Calculated properties

We ran r2SCAN on a defect pair of an Y-for-Hf substitution and a Ta-for-Hf substitution in baddeleyite-type HfO2 (in its lowest form at each charge) (remark: not checked against measurements) and found that its lowest eigenvalue of the elastic dipole tensor in charge state 0 (positive for lattice expansion) is 2.4 eV, its median of the three elastic dipole tensor eigenvalues for the defect with charge 0 (positive when the crystal tends to expand) is 4.2 eV and its elastic dipole tensor, max. principal value (q = 0, > 0 for expansion) is 7.6 eV.
We ran harmonic transition-state theory on optB88-vdW//rev-vdW-DF2 on the reaction Co(iPr-amd)2* → Co(CH3CH(CH3)NC(CH3)NC(CH3)CH3)(iPr-amd)* + H* on Co/Si-terminated CoSi(100) precovered with 2.6 CH3 per nm² (1.56 nm² cell, iPr-amd: N,N'-diisopropylacetamidinate) (remark: the same calculation in rev-vdW-DF2 missed its lab check on clean surfaces' barriers; a bond is so stretched that an adsorbate may be little more than its pieces; the barrier may be far too high, as the path may not begin at the reactant's lowest pose; may be too fast, as any rise to the separated fragments isn't counted) and found that its log10 k_fwd (s⁻¹) at 200 °C is 5.0, its log10 k_fwd (s⁻¹) at 300 °C is 6.6 and its log10 k_fwd (s⁻¹) at 400 °C is 7.7.
We ran PBEsol on O segregated at the Σ9 (221)[1-10] symmetric tilt grain boundary in bcc W (one solute atom per 0.90 nm²) (remark: only its sign in r2SCAN was checked against measurements) and found that its change in Griffith work of interfacial separation per solute atom (Rice-Wang, negative if embrittling), solute kept at the site where cleavage finds it is -1.39 eV.
We ran rev-vdW-DF2 on NH2NH on Rh(111) with 1.3 hfac nm⁻² preadsorbed (1.57 nm² cell, hfac: hexafluoroacetylacetonate) and found that its net atoms-in-molecules (AIM) charge of the adsorbate is -0.05 e, its adsorption-induced work function change is -0.44 eV and its highest-frequency harmonic mode of the adsorbate is 3366 cm-1.
When a neutral Y atom on Al's site in AlN(0001) under H coverage (H on three top atoms in four, 1.00 nm² cell) is calculated with rev-vdW-DF2//r2SCAN+rVV10 (remark: r2SCAN+rVV10 missed its lab check; includes a rearrangement of the surface), the segregation energy from the fifth atomic layer to the top atomic layer (a covered site) (negative if favourable) is -2.55 eV, the segregation energy from the fifth atomic layer to the top atomic layer (a threefold site) (negative if favourable) is -2.53 eV and the E_seg,5→3 (negative if favorable) is 0.05 eV.
When a Si atom (bonded to 2 H, and to O of the surface) of intact adsorbed SiH2 on Si(100)-(2×1):H,OH with one of each on every dimer and all OH along the same edge of the row (coverage 0.85 per nm²) is calculated with r2SCAN ΔSCF on r2SCAN+rVV10 geometries (remark: its lab check passed, but had no case like this; the surface is metastable, as it has a lower form; at best metastable, as a reacted form is lower), the E_B(Si 2p3/2) (adsorbate-free surface E_vac = 0, calibrated to one experimental line) is 104.38 eV, the Si 2p3/2 chemical shift referenced to the substrate's own Si 2p3/2 line is 0.81 eV, the initial-state Si 2p3/2 chemical shift referenced to the substrate signal is -0.65 eV and the screening component of the substrate-referenced silicon 2p3/2 binding-energy shift is 1.46 eV.
We ran optB88-vdW//rev-vdW-DF2 on N2 adsorbed on Ir(111) precovered with 9.7 O per nm² (1.03 nm² cell) (remark: the same calculation in rev-vdW-DF2 missed its lab check on clean surfaces; the search may have missed a lower arrangement of the layer; it binds differently on the clean surface) and found that its E_ads − E_ads(clean surface), positive if weaker is 0.41 eV.
When an O atom (bonded to 2 In and 1 Zn; 2.90 Å from the defect) at an O vacancy with one H 2.5 Å away (charge -1; as H on metal; the missing O was bonded to 2 In, 1 Ga and 1 Zn; the metals nearest to the vacant site are In at 1.8 Å, In at 1.9 Å, In at 2.7 Å, In at 3.3 Å and Ga at 3.6 Å) in amorphous oxide with a metal composition of In:Ga:Zn = 5:1:3 is calculated with r2SCAN (remark: such values missed their lab check; a learned potential made the glass; it may ionize in a larger cell; metals trap two of the electrons, and in HSE06 such forms are almost never as stable as charge +1), the ¹⁷O QCC (C_Q) is 3.31 MHz and the quadrupolar asymmetry parameter η_Q is 0.81.
When an O atom (bonded to 2 In and 2 Ga; 3.27 Å from the defect) at an O vacancy holding one H (charge +1; as H on metal; the missing O was bonded to 1 In, 1 Ga and 1 Zn; nearest metals Ga at 1.7 Å, In at 2.0 Å, Zn at 3.2 Å, Ga at 3.2 Å and In at 3.7 Å) in amorphous oxide with a metal composition of In:Ga:Zn = 3:2:1 is calculated with HSE06 on r2SCAN geometries (remark: such values missed their lab check; a learned potential made the glass; includes a lasting rearrangement of the glass; the sign means little, as η is near 1), the ¹⁷O QCC (C_Q) is 3.65 MHz.
When one impact of a neutral 25 eV Ar atom on low-quartz SiO2(0001) with 9.7 geminal silanol groups per square nanometre (incident along the normal, aimed at a point 0.1 Å from the highest Si atom, on a line that passes 1.36 Å from O at the top and 1.42 Å from O 0.2 Å below the top, slab at 0 K, depths below the host's highest atom, negative above it) is calculated with r2SCAN molecular dynamics (remark: the total energy wasn't well conserved; one trajectory, not a mean), the total kinetic energy of the slab atoms after 60.6 fs is 10.79 eV, the total kinetic energy of the slab atoms after 84.6 fs is 9.33 eV, the total kinetic energy of the slab atoms after 108.6 fs is 9.79 eV, the total kinetic energy of the slab atoms after 132.6 fs is 9.37 eV, the total kinetic energy of the slab atoms after 156.2 fs is 11.16 eV and the total kinetic energy of the slab atoms after 197.2 fs is 9.13 eV.
When the vapor-phase ligand redistribution RhCl3 + Al(N(CH3)2)3 → Rh(N(CH3)2)Cl2 + Al(N(CH3)2)2Cl is calculated with ωB97X-D3(BJ) (remark: a ground state's spin is unsure), the Rh-N bond length in the first product (bond formed by the reaction) is 1.86 angstrom, the Mayer's bond order for the new rhodium-nitrogen bond in the first-listed product is 1.03 and the Hirshfeld partial charge on the Rh atom of the first product is 0.41 e.
When a Mo atom (bonded to 2 O and 2 Cl, and to Cu of the surface) of intact adsorbed MoO2Cl2 on clean Cu(100) surface (coverage 0.99 per nm²) is calculated with r2SCAN+rVV10 (remark: at best metastable, as a reacted form is lower), the min. Mo-O bond distance is 1.73 angstrom, the d_max(Mo–O) is 1.78 angstrom, the min. Mo-Cl bond distance is 2.27 angstrom, the d_max(Mo–Cl) is 2.64 angstrom, the distance from adsorbate Mo to the bonded surface Cu atom is 2.55 angstrom and the height above the topmost non-hydrogen atom of the adsorbate-free surface is 2.2 angstrom.
We ran r2SCAN on N on O's site with added H near the interface of amorphous Al2O3 on bixbyite In2O3(001) (7.2 Å into the bixbyite In2O3 from interface 1) (remark: one site in one model; the passivant doesn't stay bonded at the defect; includes a wider rearrangement of the stack; an unsure charge correction; its depth differs with its charge; the same calculation in HSE06 missed its lab check) and found that its ε(+5/0) − E_VBM of bixbyite In2O3 is 0.53 eV.
When the reaction AsCl3(g) → AsCl2* + Cl* (dissociative adsorption) at the two atoms of one dimer (bare Ge and bare Ge) on H/Ge(001)-(2×1), H-covered everywhere but the reaction site (2.56 nm² cell) is calculated with HSE06-D3(BJ)//r2SCAN+rVV10 with a ωB97M-V cluster correction (remark: r2SCAN+rVV10 missed its lab check on barriers; a barrierless path may exist), the activation energy from the adsorbed state is 0.15 eV, the transition-state energy relative to the separated reactants is -0.45 eV, the activation energy for the back reaction is 2.23 eV and the effective energy barrier (largest climb from any state to any later state on the path) is 0.15 eV.
When the gas-phase ion-pair formation e⁻ + SiEt4 → SiEt3⁺ + C2H5⁻ + e⁻ is calculated with CCSD(T)//ωB97X-D3(BJ) (remark: not checked against measurements), the E_th (thermochemical, 0 K) is 10.06 eV.
We ran rev-vdW-DF2 on an ordered monolayer of the carboxylic acid C9H18O2 (R-COOH → RCOO* + ½ H2, R = octyl) on bare Ru(10-10) (3.49 molecules per nm², 2 per cell) (remark: this kind of calculation missed its lab check; such tilts were far too large) and found that its mean chain tilt from the substrate normal is 53 °.